{"compound": "monoclinic TiVO₄", "space_group": "P2₁/m", "system": "-4.5% biaxial strain in the (100) plane, other dimensions held", "method": "PBE+U", "CBM effective mass [m_0]": 1.55}
{"compound": "Sb2CO5", "space_group": "Imm2", "system": "at 4.5 GPa", "method": "LDA", "CBM effective mass [m_0]": 0.55}
{"compound": "zinc-blende GaP", "space_group": "F-43m", "measured": "electron mass 0.25 m_e (n-type, cyclotron mass, B along [100], pulsed-field cyclotron resonance)", "method": "PBEsol+D3(BJ)", "CBM effective mass [m_0]": 0.31}
{"compound": "tetragonal Ruddlesden-Popper Sr₃Hf₂O₇", "space_group": "I4/mmm", "system": "-2% uniaxial strain along [110]", "method": "PBEsol", "CBM effective mass [m_0]": 0.49}
{"compound": "Ge2N2O", "space_group": "Cmc21", "system": "-1% uniaxial strain along [001]", "method": "r²SCAN", "CBM effective mass [m_0]": 0.32}
{"compound": "monoclinic Ge₂Sc₂SeTe₄", "space_group": "Cm", "method": "PBEsol", "remark": "doubtful", "CBM effective mass [m_0]": 0.62}
{"compound": "trigonal CsLiSO", "space_group": "P3m1", "method": "PBE", "CBM effective mass [m_0]": 0.66}
{"compound": "zinc-blende SiGe", "system": "+0.75% biaxial strain in the (001) plane", "method": "GFN1-xTB (tight binding)", "remark": "doubtful: the gap is so narrow that the bands may be inverted", "CBM effective mass [m_0]": 0.32}